Computed values

V$_{2}$TaMoS$_{8}$ (space group P$\bar{6}$m2)
functional: DFT (PBEsol)
net magnetization: 0.14 μB/atom

MnFe$_{2}$PtPd$_{8}$ (space group Pmm2)
functional: r2SCAN meta-GGA
net magnetization: 1.15 μB/atom